DFT results

Zn₂Ba₂Sb₂O in P6₃/mmc, No. 194
functional: r2SCAN+rVV10
Sb 5p electron count per atom (filled states): 4.7
occupied Sb 5p band centre relative to the VBM: -1.92 eV
O 2p electron count per atom (filled states): 5.3
occupied O 2p band centre relative to the VBM: -3.18 eV